| Compound | Case | Functional | Remark | Result |
|---|---|---|---|---|
| O-deficient site (V_O) with 2 H added, close to the a-SiO2/a-InGaZnO4 interface | depth in a-InGaZnO4 = 2.2 Å, relative to interface 1 | HSE06 | one site in one model; the passivant doesn't stay bonded at the defect | net spin magnetic moment in charge state +4 0.00 μB |
| C_i near the SiO2/4H-SiC interface, polar (0001) and (000-1) faces | 0.9 Å into the amorphous SiO2 from interface 1, the Si face, (0001), of 4H-SiC against SiO2, bonded to 1 C + 1 O + 1 Si at charge +2, bonded to 1 C + 2 Si at charge -2 | HSE06 | one site in one model | net spin magnetic moment in charge state +1 1 μB; d_min of the C atom (bond to C, q = +1) 1.32 Å; IAO charge on the carbon atom (q = +1) -0.28 e; largest atomic Hirshfeld spin population, on C, charge state +1 0.64 μB |